Computed values

At the MACE-MPA-0 (machine-learned potential) level, Ru3CuAl4 (P2/m) shows a formation energy of -0.49 eV atom⁻¹. According to PET-OMAD-S (machine-learned potential), InGa4AlN6 (P3, No. 143) (-1.5% [0001] uniaxial strain) has a ΔE vs. the undeformed cell of 2.453 meV atom⁻¹ and an axial stress under uniaxial loading (tensile positive) of -4.426 GPa. At the PET-OMAD-S (machine-learned potential) level, Cs2InH5 (P4/mmm, No. 123) shows a G_VRH of 12.71 GPa, a Hill-averaged Young's modulus of 29.88 GPa, a stiffness matrix element C11 of 31.83 GPa, a stiffness matrix element C12 of 0.46 GPa, a stiffness matrix element C13 of 8.20 GPa and a stiffness matrix element C33 of 45.71 GPa. According to DFT-HSE06, PbCdF4 (P4/mmm, No. 123) (external pressure of 5 GPa) has a volume of 14.5 Å3/atom. According to DFT-HSE06, ordered Ti0.5Zr0.5N (P-6m2, No. 187) has a calculated bandgap energy of 0.00 eV. At the DFT-HSE06 level, Li2InAsI6 (R-3, No. 148) shows a calculated E_g (direct) of 2.139 eV and a directionally averaged hole effective mass (harmonic mean) of 0.327 mₑ. At the PBEsol+SOC level, CePt2Zn3 (P6/mmm, No. 191) (-2% (0001) biaxial strain) shows a mean density of states in a window of roughly ±0.2 eV centred on E_F of 1.291 states/eV per atom and a largest local spin magnetic moment μ_spin of 0.044 Bohr magnetons. At the DFT-PBEsol level, K4SnPb3Br12 (I4/m, No. 87) shows a volume of 36.9 Å3/atom. According to OFR2, MgY2Ni4Ge3 (P-4m2, No. 115) (remark: doubtful: it includes the strain energy of another functional's geometry) has a formation energy of -0.63 eV atom⁻¹. At the DFT-r2SCAN level, Ta3NbMo2 (I4/mmm) shows a mean density of states in a window of roughly ±0.4 eV centred on E_F of 0.971 states/eV per atom. According to MACE-MPA-0 (machine-learned potential), La2YBiO4Te2 (Amm2, No. 38) (-2% [010] uniaxial strain) has a volume of 21.1 Å3/atom. At the DFT (LDA) level, NbTaGe (I4/mmm, No. 139) shows a mean density of states in a window of roughly ±0.2 eV centred on E_F of 0.563 states/eV per atom.